1. CaBe3O4 [P-62c]: r2SCAN net magnetic moment μ 0.00 μB per atom
2. LiBaInSb2 [I-4m2]: HSEsol net magnetic moment μ 0.00 μB per atom
3. LuHgSe2Cl [C2/m]: PBE net magnetic moment μ 0.00 μB per atom
4. Cs3VS4 [I-43m]: PBE net magnetic moment μ 0.00 μB per atom
5. Sc3Cu2AuSi3 [P-62m]: r2SCAN net magnetic moment μ 0.00 μB per atom
6. Cs3Co4O8 [Cm]: r2SCAN+U net magnetic moment μ 0.07 μB per atom
7. Mg2CuAlGe2 [P-4m2]: PBE net magnetic moment μ 0.00 μB per atom
8. Cs2Se3 [Cmc21]: PBE net magnetic moment μ 0.00 μB per atom
9. Zr3IrC [Cmcm]: r2SCAN net magnetic moment μ 0.00 μB per atom
10. CsCuMn2S3 [Fmmm]: PBE net magnetic moment μ 0.00 μB per atom
11. Sr3Fe2O5Cl2 [I4/mmm]: r2SCAN+U net magnetic moment μ 0.00 μB per atom
12. KAgCl3 [C2/m]: r2SCAN+rVV10 net magnetic moment μ 0.00 μB per atom
13. lithium gallium sulfide [P3121]: vdW-DF3-opt2 net magnetic moment μ 0.00 μB per atom
14. MnGa3O6 [C2/m]: r2SCAN net magnetic moment μ 0.00 μB per atom
15. Cs2NaGaH6 [Fm-3m]: r2SCAN net magnetic moment μ 0.00 μB per atom
16. CaTi2B6 [P6/mmm]: PBE net magnetic moment μ 0.00 μB per atom
17. double perovskite Sr2NiReO6: r2SCAN (remark: the magnetic order is undecided) net magnetic moment μ 0.30 μB per atom
18. CaGeP2 [Pna21]: r2SCAN+rVV10 net magnetic moment μ 0.00 μB per atom
19. LiV2S4 [C2/m]: r2SCAN (remark: the magnetic order is undecided) net magnetic moment μ 0.43 μB per atom
20. U9C3P2S4 [P-3m1]: r2SCAN (remark: the magnetic order is undecided) net magnetic moment μ 0.68 μB per atom
21. CrP2O7 [P21]: r2SCAN net magnetic moment μ 0.20 μB per atom
22. LiNb3Ir3Ga3 [Imm2]: r2SCAN net magnetic moment μ 0.00 μB per atom
23. CsCu2Sc3Te6 [C2/m]: r2SCAN net magnetic moment μ 0.00 μB per atom
24. barium fluorosilicate [Fm-3m]: PBE0 net magnetic moment μ 0.00 μB per atom